Calculated properties

Q: What does HSE give for MoS₂ (2H, freestanding monolayer, 2% biaxial tension) with W in place of one Mo atom (remark: a lower bound, as the guest's own compounds aren't counted; not checked against measurements)?
A: The formation energy in charge state 0, Mo-rich conditions, with W in equilibrium with bcc W is 0.14 eV and the formation energy in charge state 0, S-rich conditions, with W in equilibrium with bcc W is -2.74 eV.